Computed values

Calculations on an O atom (neighbours Ga at 1.92 Å (which has 4 O), Zn at 1.93 Å (4 O), Zn at 2.10 Å (4 O), Zn at 2.13 Å (4 O)) in amorphous gallium-zinc oxide (1:5 Ga:Zn) (pristine structure from quench run 5, 1 eV line broadening, absolute energy scale set by the measured peak of ZnO) with LAK with a full core hole on r²SCAN geometries (remark: not checked against measurements; a learned potential made the glass) yield an O K-edge XANES peak height (absolute cross section, peak 1 of 3) of 1.01 Mb, an O K-edge XAS intensity at the top of peak 2 of 3 (as a cross section) of 0.97 Mb and an O K-edge NEXAFS cross section at the 3rd of 3 maxima of 0.50 Mb. With r²SCAN with half a core hole, we obtain for an O atom (of a hydroxyl; neighbours Ga at 1.88 Å (which has 4 O), Ga at 1.94 Å (5 O); H at 0.976 Å; 0.98 Å from the defect) at interstitial H (charge +1; as a hydroxyl; nearest metals Ga at 2.4 Å, Ga at 2.5 Å, Ga at 3.0 Å, Ga at 3.1 Å and Ga at 3.2 Å) in amorphous-phase Ga₂O₃ (spectral broadening 1 eV, measured ZnO peak used as the energy calibration standard) (remark: not checked against measurements; a learned potential made the glass) an O K-edge XANES peak height (absolute cross section, peak 1 of 2) of 1.74 Mb and an O K-edge XAS intensity at the top of peak 2 of 2 (as a cross section) of 1.14 Mb. Calculations on an O atom (neighbours Zn at 1.98 Å (which has 4 O), In at 2.10 Å (5 O), In at 2.26 Å (5 O), In at 2.28 Å (5 O)) in amorphous In-Ga-Zn-O (In:Ga:Zn = 5:1:3) (pristine structure from quench run 5, 1 eV line broadening, absolute energy scale set by the measured peak of ZnO) with r²SCAN with a full core hole (remark: not checked against measurements; a learned potential made the glass) yield an O K-edge XANES peak height (absolute cross section, peak 1 of 2) of 1.15 Mb and an O K-edge XAS intensity at the top of peak 2 of 2 (as a cross section) of 0.70 Mb. With r²SCAN with a full core hole, we obtain for an O atom (neighbours Ga at 1.86 Å (which has 4 O), Ga at 1.95 Å (5 O), Ga at 1.97 Å (4 O)) in amorphous In-Ga-Zn-O (In:Ga:Zn = 2:1:1) (pristine structure from quench run 7, 1 eV line broadening, absolute energy scale set by the measured peak of ZnO) (remark: not checked against measurements; a learned potential made the glass) a σ_abs at the only O K-edge peak of 1.31 Mb. With r²SCAN with half a core hole, we obtain for an O atom (neighbours Ga at 1.87 Å (which has 4 O), Zn at 2.06 Å (5 O), In at 2.08 Å (5 O), Zn at 2.31 Å (5 O)) in amorphous In-Ga-Zn-O (In:Ga:Zn = 1:1:2) (pristine structure from quench run 8, 1 eV line broadening, absolute energy scale set by the measured peak of ZnO) (remark: not checked against measurements; a learned potential made the glass) an O K-edge XANES peak height (absolute cross section, peak 1 of 4) of 0.89 Mb, an O K-edge XAS intensity at the top of peak 2 of 4 (as a cross section) of 1.14 Mb, an O K-edge NEXAFS cross section at the 3rd of 4 maxima of 0.70 Mb and an O K-edge XAS peak cross-section (peak 4 of 4) of 0.43 Mb. Calculations on an O atom (neighbours Ga at 1.87 Å (which has 4 O), In at 2.09 Å (6 O), In at 2.22 Å (6 O)) in amorphous-phase InGaZnO₄ (pristine structure from quench run 8, 1 eV line broadening, absolute energy scale set by the measured peak of ZnO) with r²SCAN with half a core hole (remark: not checked against measurements; a learned potential made the glass) yield an O K-edge XANES peak height (absolute cross section, peak 1 of 2) of 0.76 Mb and an O K-edge XAS intensity at the top of peak 2 of 2 (as a cross section) of 1.18 Mb. Calculations on an O atom (neighbours Ga at 1.84 Å (which has 4 O), Zn at 1.90 Å (4 O), Zn at 1.91 Å (4 O); 3.25 Å from the defect) at an O vacancy (charge 0; the missing O was bonded to 2 In and 1 Ga; nearest metals In at 1.3 Å, In at 1.8 Å, Ga at 2.9 Å, Zn at 3.3 Å and Zn at 3.5 Å) in amorphous In-Ga-Zn-O (In:Ga:Zn = 1:3:2) (spectral broadening 1 eV, measured ZnO peak used as the energy calibration standard) with r²SCAN with a full core hole (remark: not checked against measurements; a learned potential made the glass) yield an O K-edge XANES peak height (absolute cross section, peak 1 of 3) of 1.23 Mb, an O K-edge XAS intensity at the top of peak 2 of 3 (as a cross section) of 0.86 Mb and an O K-edge NEXAFS cross section at the 3rd of 3 maxima of 0.48 Mb. Calculations on an O atom (neighbours Ga at 1.93 Å (which has 4 O), Ga at 2.00 Å (5 O), In at 2.17 Å (5 O), In at 2.46 Å (5 O)) in amorphous In-Ga-Zn oxide (In:Ga:Zn = 3:2:1) (defect-free, quenched sample 8, 1 eV broadening, energy scale calibrated to ZnO's measured peak) with r²SCAN with a full core hole (remark: not checked against measurements; a learned potential made the glass) yield an O K-edge XANES peak height (absolute cross section, peak 1 of 3) of 1.52 Mb, an O K-edge XAS intensity at the top of peak 2 of 3 (as a cross section) of 0.93 Mb and an O K-edge NEXAFS cross section at the 3rd of 3 maxima of 0.39 Mb. Calculations on an O atom (neighbours Zn at 1.93 Å (which has 4 O), In at 2.04 Å (5 O), In at 2.20 Å (6 O)) in amorphous In-Ga-Zn oxide (In:Ga:Zn = 2:1:2) (defect-free, quenched sample 6, 1 eV broadening, energy scale calibrated to ZnO's measured peak) with r²SCAN with a full core hole (remark: not checked against measurements; a learned potential made the glass) yield an O K-edge XANES peak height (absolute cross section, peak 1 of 4) of 0.84 Mb, an O K-edge XAS intensity at the top of peak 2 of 4 (as a cross section) of 0.86 Mb, an O K-edge NEXAFS cross section at the 3rd of 4 maxima of 0.41 Mb and an O K-edge XAS peak cross-section (peak 4 of 4) of 0.44 Mb. With r²SCAN with half a core hole, we obtain for an O atom (neighbours Ga at 1.87 Å (which has 4 O), Ga at 1.88 Å (4 O), In at 2.07 Å (4 O)) in amorphous In-Ga-Zn-O (In:Ga:Zn = 10:1:1) (pristine structure from quench run 6, 1 eV line broadening, absolute energy scale set by the measured peak of ZnO) (remark: not checked against measurements; a learned potential made the glass) an O K-edge XANES peak height (absolute cross section, peak 1 of 3) of 1.12 Mb, an O K-edge XAS intensity at the top of peak 2 of 3 (as a cross section) of 1.19 Mb and an O K-edge NEXAFS cross section at the 3rd of 3 maxima of 0.43 Mb. Calculations on an O atom (neighbours Ga at 1.91 Å (which has 6 O), In at 2.09 Å (5 O), In at 2.23 Å (6 O)) in amorphous indium-gallium oxide (1:2 In:Ga) (pristine structure from quench run 7, 1 eV line broadening, absolute energy scale set by the measured peak of ZnO) with r²SCAN with a full core hole (remark: not checked against measurements; a learned potential made the glass) yield an O K-edge XANES peak height (absolute cross section, peak 1 of 4) of 0.89 Mb, an O K-edge XAS intensity at the top of peak 2 of 4 (as a cross section) of 0.82 Mb, an O K-edge NEXAFS cross section at the 3rd of 4 maxima of 0.66 Mb and an O K-edge XAS peak cross-section (peak 4 of 4) of 0.48 Mb. With LAK with a full core hole on r²SCAN geometries, we obtain for an O atom (neighbours Ga at 1.84 Å (which has 4 O), Zn at 1.96 Å (4 O), In at 2.16 Å (5 O)) in amorphous In-Ga-Zn-O (In:Ga:Zn = 1:3:6) (pristine structure from quench run 7, 1 eV line broadening, absolute energy scale set by the measured peak of ZnO) (remark: not checked against measurements; a learned potential made the glass) an O K-edge XANES peak height (absolute cross section, peak 1 of 2) of 1.10 Mb and an O K-edge XAS intensity at the top of peak 2 of 2 (as a cross section) of 0.93 Mb. Calculations on an O atom (neighbours Ga at 1.77 Å (which has 4 O), Ga at 1.82 Å (3 O); 2.96 Å from the defect) at an O vacancy (charge 0; the missing O was bonded to 3 Ga; nearest metals Ga at 1.5 Å, Ga at 1.5 Å, Ga at 3.4 Å, Ga at 3.7 Å and Ga at 3.7 Å) in amorphous indium-gallium oxide (1:5 In:Ga) (spectral broadening 1 eV, measured ZnO peak used as the energy calibration standard) with r²SCAN with a full core hole (remark: not checked against measurements; a learned potential made the glass; includes a lasting rearrangement of the glass) yield an O K-edge XANES peak height (absolute cross section, peak 1 of 5) of 0.69 Mb, an O K-edge XAS intensity at the top of peak 2 of 5 (as a cross section) of 0.71 Mb, an O K-edge NEXAFS cross section at the 3rd of 5 maxima of 0.73 Mb, an O K-edge XAS peak cross-section (peak 4 of 5) of 0.57 Mb and an O K-edge XAS peak cross-section (peak 5 of 5) of 0.49 Mb. With LAK with a full core hole on r²SCAN geometries, we obtain for an O atom (neighbours Ga at 1.79 Å (which has 4 O), In at 2.15 Å (6 O), In at 2.16 Å (6 O); 3.67 Å from the defect) at an O vacancy (charge 0; the missing O was bonded to 1 In and 2 Zn; nearest metals In at 1.2 Å, Zn at 2.3 Å, Zn at 2.4 Å, In at 3.0 Å and Zn at 3.1 Å) in amorphous In-Ga-Zn-O (In:Ga:Zn = 2:1:3) (spectral broadening 1 eV, measured ZnO peak used as the energy calibration standard) (remark: not checked against measurements; a learned potential made the glass; includes a lasting rearrangement of the glass) an O K-edge XANES peak height (absolute cross section, peak 1 of 3) of 0.93 Mb, an O K-edge XAS intensity at the top of peak 2 of 3 (as a cross section) of 0.74 Mb and an O K-edge NEXAFS cross section at the 3rd of 3 maxima of 0.77 Mb. Calculations on an O atom (of a hydroxyl; neighbours Ga at 1.92 Å (which has 4 O), Ga at 1.94 Å (5 O); H at 0.990 Å; 0.99 Å from the defect) at interstitial H (charge +1; as a hydroxyl; nearest metals Ga at 2.4 Å, Ga at 2.4 Å, Ga at 2.6 Å, Ga at 2.9 Å and Ga at 2.9 Å) in amorphous gallium-zinc oxide (2:1 Ga:Zn) (spectral broadening 1 eV, measured ZnO peak used as the energy calibration standard) with r²SCAN with a full core hole (remark: not checked against measurements; a learned potential made the glass; includes a lasting rearrangement of the glass) yield an O K-edge XANES peak height (absolute cross section, peak 1 of 2) of 1.01 Mb and an O K-edge XAS intensity at the top of peak 2 of 2 (as a cross section) of 1.54 Mb. With r²SCAN with half a core hole, we obtain for an O atom (of a hydroxyl; neighbours Zn at 2.05 Å (which has 4 O), Zn at 2.10 Å (5 O), In at 2.30 Å (6 O); H at 0.969 Å; 0.97 Å from the defect) at interstitial H (charge +1; as a hydroxyl; nearest metals Zn at 2.4 Å, Zn at 2.5 Å, Zn at 2.6 Å, Zn at 2.7 Å and In at 2.7 Å) in amorphous indium-zinc oxide (1:2 In:Zn) (spectral broadening 1 eV, measured ZnO peak used as the energy calibration standard) (remark: not checked against measurements; a learned potential made the glass) an O K-edge XANES peak height (absolute cross section, peak 1 of 4) of 1.08 Mb, an O K-edge XAS intensity at the top of peak 2 of 4 (as a cross section) of 1.26 Mb, an O K-edge NEXAFS cross section at the 3rd of 4 maxima of 0.65 Mb and an O K-edge XAS peak cross-section (peak 4 of 4) of 0.62 Mb. Calculations on the mean spectrum of 48 random O atoms in amorphous indium-zinc oxide (1:5 In:Zn) (pristine structure, 1 eV smearing, energy scale set by matching the ZnO peak to experiment) with r²SCAN with half a core hole (remark: not checked against measurements; a learned potential made the glass) yield a σ_abs at the only O K-edge peak of 0.96 Mb. Calculations on an O atom (of a hydroxyl; neighbours In at 2.18 Å (which has 6 O), In at 2.21 Å (6 O), In at 2.44 Å (6 O); H at 0.994 Å; 0.99 Å from the defect) at interstitial H (charge +1; as a hydroxyl; nearest metals Zn at 2.2 Å, In at 2.4 Å, In at 2.6 Å, Ga at 2.6 Å and In at 2.9 Å) in amorphous In-Ga-Zn-O (In:Ga:Zn = 3:1:1) (spectral broadening 1 eV, measured ZnO peak used as the energy calibration standard) with r²SCAN with a full core hole (remark: not checked against measurements; a learned potential made the glass) yield an O K-edge XANES peak height (absolute cross section, peak 1 of 3) of 0.87 Mb, an O K-edge XAS intensity at the top of peak 2 of 3 (as a cross section) of 1.29 Mb and an O K-edge NEXAFS cross section at the 3rd of 3 maxima of 0.42 Mb. Calculations on an O atom (neighbours Ga at 1.96 Å (which has 4 O), Ga at 2.00 Å (4 O), In at 2.15 Å (5 O), In at 2.23 Å (6 O); 2.98 Å from the defect) at an O vacancy (charge +2; the missing O was bonded to 1 In and 2 Ga; nearest metals In at 2.2 Å, Ga at 2.4 Å, Ga at 2.8 Å, In at 2.9 Å and In at 3.4 Å) in amorphous indium-gallium oxide (1:1 In:Ga) (spectral broadening 1 eV, measured ZnO peak used as the energy calibration standard) with r²SCAN with half a core hole (remark: not checked against measurements; a learned potential made the glass; includes a lasting rearrangement of the glass) yield an O K-edge XANES peak height (absolute cross section, peak 1 of 3) of 2.17 Mb, an O K-edge XAS intensity at the top of peak 2 of 3 (as a cross section) of 0.63 Mb and an O K-edge NEXAFS cross section at the 3rd of 3 maxima of 0.81 Mb. Calculations on an O atom (neighbours In at 2.06 Å (which has 5 O), In at 2.15 Å (6 O), In at 2.28 Å (6 O), In at 2.42 Å (6 O)) in amorphous indium-gallium oxide (2:1 In:Ga) (pristine structure from quench run 8, 1 eV line broadening, absolute energy scale set by the measured peak of ZnO) with r²SCAN with a full core hole (remark: not checked against measurements; a learned potential made the glass) yield an O K-edge XANES peak height (absolute cross section, peak 1 of 4) of 1.51 Mb, an O K-edge XAS intensity at the top of peak 2 of 4 (as a cross section) of 0.53 Mb, an O K-edge NEXAFS cross section at the 3rd of 4 maxima of 0.63 Mb and an O K-edge XAS peak cross-section (peak 4 of 4) of 0.53 Mb. Calculations on an O atom (neighbours Zn at 1.97 Å (which has 4 O), In at 2.07 Å (6 O), Zn at 2.08 Å (4 O), In at 2.31 Å (6 O)) in amorphous indium-zinc oxide (1:1 In:Zn) (pristine structure from quench run 5, 1 eV line broadening, absolute energy scale set by the measured peak of ZnO) with r²SCAN with a full core hole (remark: not checked against measurements; a learned potential made the glass) yield an O K-edge XANES peak height (absolute cross section, peak 1 of 2) of 0.97 Mb and an O K-edge XAS intensity at the top of peak 2 of 2 (as a cross section) of 0.91 Mb. With LAK with a full core hole on r²SCAN geometries, we obtain for an O atom (of a hydroxyl; neighbours In at 2.19 Å (which has 6 O), In at 2.20 Å (6 O), In at 2.32 Å (5 O); H at 1.005 Å; 1.01 Å from the defect) at interstitial H (charge +1; as a hydroxyl; nearest metals Ga at 2.6 Å, Zn at 2.6 Å, In at 2.7 Å, In at 2.7 Å and In at 2.7 Å) in amorphous In-Ga-Zn oxide (In:Ga:Zn = 2:3:1) (1 eV broadening, energy scale calibrated to ZnO's measured peak) (remark: not checked against measurements; a learned potential made the glass; the structure isn't a minimum in HSE06; includes a lasting rearrangement of the glass) an O K-edge XANES peak height (absolute cross section, peak 1 of 3) of 0.64 Mb, an O K-edge XAS intensity at the top of peak 2 of 3 (as a cross section) of 1.45 Mb and an O K-edge NEXAFS cross section at the 3rd of 3 maxima of 0.36 Mb. With r²SCAN with half a core hole, we obtain for an O atom (neighbours In at 2.10 Å (which has 5 O), In at 2.12 Å (5 O), In at 2.18 Å (6 O), In at 2.54 Å (6 O)) in amorphous indium-zinc oxide (5:1 In:Zn) (pristine structure from quench run 4, 1 eV line broadening, absolute energy scale set by the measured peak of ZnO) (remark: not checked against measurements; a learned potential made the glass) an O K-edge XANES peak height (absolute cross section, peak 1 of 4) of 1.36 Mb, an O K-edge XAS intensity at the top of peak 2 of 4 (as a cross section) of 0.75 Mb, an O K-edge NEXAFS cross section at the 3rd of 4 maxima of 0.83 Mb and an O K-edge XAS peak cross-section (peak 4 of 4) of 0.72 Mb. With r²SCAN with a full core hole, we obtain for an O atom (neighbours Ga at 1.86 Å (which has 4 O), Ga at 1.88 Å (4 O), Ga at 1.92 Å (4 O)) in amorphous In-Ga-Zn-O (In:Ga:Zn = 1:4:1) (pristine structure from quench run 2, 1 eV line broadening, absolute energy scale set by the measured peak of ZnO) (remark: not checked against measurements; a learned potential made the glass) an O K-edge XANES peak height (absolute cross section, peak 1 of 3) of 1.18 Mb, an O K-edge XAS intensity at the top of peak 2 of 3 (as a cross section) of 1.03 Mb and an O K-edge NEXAFS cross section at the 3rd of 3 maxima of 0.51 Mb. With r²SCAN with half a core hole, we obtain for an O atom (neighbours Zn at 2.04 Å (which has 4 O), In at 2.11 Å (5 O), In at 2.18 Å (6 O)) in amorphous indium-zinc oxide (2:1 In:Zn) (pristine structure from quench run 4, 1 eV line broadening, absolute energy scale set by the measured peak of ZnO) (remark: not checked against measurements; a learned potential made the glass) an O K-edge XANES peak height (absolute cross section, peak 1 of 4) of 1.05 Mb, an O K-edge XAS intensity at the top of peak 2 of 4 (as a cross section) of 0.77 Mb, an O K-edge NEXAFS cross section at the 3rd of 4 maxima of 0.84 Mb and an O K-edge XAS peak cross-section (peak 4 of 4) of 0.50 Mb. Calculations on an O atom (neighbours Zn at 1.89 Å (which has 4 O), In at 2.06 Å (4 O), In at 2.30 Å (6 O), Zn at 2.43 Å (5 O)) in amorphous indium-zinc oxide (1:3 In:Zn) (pristine structure from quench run 7, 1 eV line broadening, absolute energy scale set by the measured peak of ZnO) with r²SCAN with a full core hole (remark: not checked against measurements; a learned potential made the glass) yield an O K-edge XANES peak height (absolute cross section, peak 1 of 4) of 0.95 Mb, an O K-edge XAS intensity at the top of peak 2 of 4 (as a cross section) of 0.67 Mb, an O K-edge NEXAFS cross section at the 3rd of 4 maxima of 0.44 Mb and an O K-edge XAS peak cross-section (peak 4 of 4) of 0.40 Mb. With r²SCAN with half a core hole, we obtain for an O atom (neighbours In at 2.14 Å (which has 5 O), In at 2.21 Å (5 O), In at 2.27 Å (5 O), In at 2.31 Å (6 O)) in amorphous In-Ga oxide (In:Ga = 3:1) (defect-free, quenched sample 6, 1 eV broadening, energy scale calibrated to ZnO's measured peak) (remark: not checked against measurements; a learned potential made the glass) an O K-edge XANES peak height (absolute cross section, peak 1 of 3) of 1.26 Mb, an O K-edge XAS intensity at the top of peak 2 of 3 (as a cross section) of 0.82 Mb and an O K-edge NEXAFS cross section at the 3rd of 3 maxima of 0.56 Mb. With r²SCAN with half a core hole, we obtain for an O atom (neighbours Ga at 1.91 Å (which has 4 O), Ga at 1.93 Å (4 O), Ga at 2.00 Å (4 O); 2.1 Å from the defect) at an O vacancy (charge +2; the missing O was bonded to 3 Ga; nearest metals Ga at 1.9 Å, Ga at 2.8 Å, Ga at 2.9 Å, Ga at 3.1 Å and Ga at 3.6 Å) in amorphous gallium-zinc oxide (5:1 Ga:Zn) (spectral broadening 1 eV, measured ZnO peak used as the energy calibration standard) (remark: not checked against measurements; a learned potential made the glass; includes a lasting rearrangement of the glass) an O K-edge XANES peak height (absolute cross section, peak 1 of 2) of 1.43 Mb and an O K-edge XAS intensity at the top of peak 2 of 2 (as a cross section) of 0.74 Mb.